{"formula": "tetragonal GeTiV", "sg": "P4/nmm", "case": "+2.4% [001]/[110] shear strain", "xc": "DFT (LDA)", "calculated Eg [eV]": 0.0}
{"formula": "orthorhombic V5W3", "sg": "Cmmm", "xc": "DFT-HSE06", "remark": "doubtful: it includes the strain energy of another functional's geometry", "ΔEf [eV atom⁻¹]": -0.1}